First-principles data

Ni2AuSn4 (space group R-3m) (+3.6% biaxial strain in the (11-20) plane, other dimensions held) was studied in PBEsol+DMFT, where its largest screened d-shell local moment in the paramagnetic phase equals 0.044 μB, its largest equal-time local magnetic moment of any d shell equals 0.967 μB and its quasi-particle mass in units of the bare band mass equals 1.146.